Computed values

crystal  space group  case  theory  result
CN|Ge1Si1Ge1|Cl at −3% strain with 8.3×10¹² electrons per cm²  -  -  Ours   (LDA, rigid bands)  Stark-induced change in the band gap -46 meV; capacitance-equivalent oxide thickness 1.80 nm
orthorhombic LaAl  No. 63  -  PBE  V/N 29.5 Å³ per atom
hexagonal Li3P3O3N4  No. 174  -  r2SCAN  D_calc 2.71 g/cm³; cohesive energy 4.76 eV atom⁻¹
Na2SrGeO4  P-421c  -  r2SCAN  magnetic moment per atom 0.00 Bohr magnetons per atom
orthorhombic K3NbS4  No. 62  -  r²SCAN+rVV10  formation enthalpy -1.45 eV atom⁻¹
CHA-type SiO2 with 8 CF2 bridges  -  -  r²SCAN-D4  host–guest binding energy for H2O 61.9 kJ mol⁻¹; D_calc 1.88 g/cm³
Cd(pyrazine)(triazine)NbOF5  -  -  Ours   (PBE-D4)  pore limiting diameter (PLD) 4.18 angstrom; host–guest binding energy for CO2 42.1 kJ mol⁻¹; host–guest binding energy for C2H2 41.4 kJ mol⁻¹; Xe binding energy 36.3 kJ mol⁻¹
tetragonal YThBi4  No. 99  (001) facet  r²SCAN+rVV10  surface energy γ 0.59 J/m^2